At the r2SCAN+D3(BJ) level, C8H26Al2N4 (space group P-1) (+2% biaxial strain in the (001) plane, other dimensions held) shows a harmonic mean of the directional hole effective masses of 3.164 m0, a strain energy Es of 0.381 meV atom⁻¹ and an average in-plane normal stress (+ tensile, − compressive) of 0.395 GPa. According to optB88-vdW, Ru5NbSi4 (space group P4/mmm) has a mean density of states in a window of roughly ±0.2 eV centred on EF of 0.387 states/eV per atom. At the vdW-DF2 level, Ni3Mg2As (space group R-3m) shows an E_f of -0.3 eV/atom. At the LDA level, FeLiNa2H6 (space group P-3m1) (spins parallel) shows a mean density of states in a window of roughly ±0.4 eV centred on EF of 0.389 states/eV per atom, a spin polarisation near the Fermi level of -99.48 % and a highest spin magnetic moment among all atomic sites of 0.987 μ_B.